First-principles data

Within rev-vdW-DF2//r2SCAN+rVV10, the etch step F2(g) → F (on a further Si) + F (on its neighbour Ge and a further Si), with the surface's Ge-Si parted (the first reaction of F2 near the Si-Ge back bond of (*Ge)(*Si)SiF2; once the site has reacted with 1 F2; Ge in place of one of the site's Si neighbours) on F-terminated Si(100)-(2×1), one F per dimer atom (1.18 nm^2 surface supercell) (remark: not checked against measurements) is found to have an initial-state adsorption energy E_ads (negative values indicate binding) of -0.10 eV and a reaction energy relative to the separated reactants of -5.51 eV.

Within rev-vdW-DF2//r2SCAN+rVV10, the etch step (*O)3Si(OH) + COF2(g) → (*O)3SiF + COF(OH)(g) (COF2 replacing OH) on amorphous SiO2 (4.1 OH/nm²) (1.45 nm² cell, Si site starting with 1.59, 1.61, 1.64 and 1.65 Å bonds to O) (remark: not checked against measurements; one patch of a glass that a learned potential made; one site of one small amorphous model; the surface is metastable, as it has a lower form) is found to have an initial-state adsorption energy E_ads (negative values indicate binding) of -0.41 eV, a reaction energy from the separated reactants to the separated products of -0.68 eV, a final-state energy before desorption, relative to the separated reactants of -1.04 eV and an E_des of the gaseous product of 0.36 eV.